Computed values

[GGA-PBEsol] Cu2Ni7 (space group No. 162): cell length a = 4.262 Å, cell length c = 6.041 Å, calculated density = 9.398 g/cm³, average nearest-neighbor distance ⟨d_NN⟩ = 2.445 Å, min. Ni–1NN distance = 2.436 Å, longest Ni–X distance (X = first-shell neighbor) = 2.478 Å
[rVV10] CH7Ga3O (space group No. 2), (010) in-plane biaxial strain of -1.2%: cell length a = 6.387 Å, b-axis length = 6.951 Å, cell length c = 8.482 Å, calculated density = 2.346 g/cm³, average nearest-neighbor distance ⟨d_NN⟩ = 1.505 Å, min. Ga–1NN distance = 1.552 Å
[r2SCAN meta-GGA] HgS (space group P3m1): cell length a = 4.200 Å, cell length c = 68.57 Å, calculated density = 7.378 g/cm³, average nearest-neighbor distance ⟨d_NN⟩ = 2.571 Å, shortest Hg–X distance (X any atom) = 2.570 Å; vs measured: HgS (cinnabar, P3121): density = 8 g/cm³ (mineral, rounded specific gravity)
[r2SCAN meta-GGA] Al5RuTi (space group No. 123), (001) in-plane biaxial strain of -3%: cell length a = 3.990 Å, cell length c = 6.768 Å, calculated density = 4.373 g/cm³, average nearest-neighbor distance ⟨d_NN⟩ = 2.549 Å, min. Ru–1NN distance = 2.447 Å, longest Ru–X distance (X = first-shell neighbor) = 2.447 Å
[r2SCAN meta-GGA] CuInOTe (space group P4/nmm): cell length a = 3.920 Å, cell length c = 9.564 Å, calculated density = 7.277 g/cm³, average nearest-neighbor distance ⟨d_NN⟩ = 2.413 Å
[r2SCAN meta-GGA] SnBi4Te4 (space group No. 12): cell length a = 14.99 Å, b-axis length = 4.463 Å, cell length c = 11.06 Å, calculated density = 7.570 g/cm³, average nearest-neighbor distance ⟨d_NN⟩ = 3.044 Å, conventional unit cell angle β = 119.7 deg; vs measured: SnBi4Te4 (trigonal): density = 8.055 g/cm³ (calculated from X-ray lattice parameters)
[r2SCAN meta-GGA] Sn2GeSi (space group R-3m): cell length a = 4.282 Å, cell length c = 42.38 Å, calculated density = 5.007 g/cm³, average nearest-neighbor distance ⟨d_NN⟩ = 2.607 Å, min. Sn–1NN distance = 2.616 Å, longest Sn–X distance (X = first-shell neighbor) = 2.735 Å
[r2SCAN meta-GGA] Al3Co2W3 (space group No. 189): cell length a = 6.958 Å, cell length c = 2.719 Å, calculated density = 10.93 g/cm³, average nearest-neighbor distance ⟨d_NN⟩ = 2.594 Å, min. Co–1NN distance = 2.552 Å, longest Co–X distance (X = first-shell neighbor) = 2.719 Å